Simulation summary

| Crystal | System | Theory | Remark | Infrared intensity per cell for polarization perpendicular to the surface [km/mol] |
|---|---|---|---|---|
| amorphous SiO2 with 4.1 OH per nm² | band of the bend of OH bonded to Si (mixed with the motion of the slab's own bonds; Si-O stretch of OH bonded to Si; the 2nd highest in wavenumber of 3 such; one mode per cell) at the reacting site before the step O-H* + SiMe3(NEt2) → O-SiMe2(NEt2)* + CH4, 1.5 nm² cell | rev-vdW-DF2 | not checked against measurements; one small patch, and a learned potential made the glass; less sure, as it couples to atoms that were held | 62 |